| Formula | Symmetry | Case | Functional | Result | experiment |
|---|---|---|---|---|---|
| Na2Hg2Te3 | R-3m | start: HSE06 | G₀W₀@HSE06 with spin-orbit coupling | classification margin from one-shot GW 0.02 eV; E_inv (G0W0, negative for inverted bands) -0.02 eV; persistent inversion energy in the single-shot GW approximation -0.02 eV | - |
| Fe3ScO6 | P21 | - | r2SCAN+U | K_0 173 GPa | - |
| Si₂Te₃ | R3̄, rhombohedral | - | rev-vdW-DF2 | enthalpy of formation -0.03 eV per atom | Si2Te3 (P-31c): formation enthalpy -18.6 kcal/mol (298 K) |
| Mn₃CoH | P4/mmm, tetragonal | - | DFT-r2SCAN | modulus of rigidity (G) 75 GPa; Young's modulus of elasticity 181 GPa | - |